Computed values

[r²SCAN] P on Si's site with added H near the interface of nitrided SiO2 on the polar faces of 4H-SiC, 5.8 Å deep on the 4H-SiC side of interface 1, nitrided SiO2/Si-face 4H-SiC(0001) (remark: one site in one model; the passivant doesn't stay bonded at the defect; not checked against measurements): binding energy (positive if bound) relative to a free H atom (Fermi level at the VBM of 4H-SiC) = 0.95 eV